{"compound": "freestanding HfO2 membrane with (001) faces and 6 cation layers, derived from the polar oIII polymorph (Pca2_1)", "system": "polar axis c, 1×2 cell, with 2 × (OH⁻ added on the positive face and H⁺ added on the negative face), doped with 1 Zr for Hf per 52 Å² cell, dopants in the middle layers", "method": "r2SCAN+rVV10", "remark": "not checked against measurements", "solution energy (taking up monoclinic ZrO2 and giving off monoclinic HfO2) [eV per Zr]": -0.019}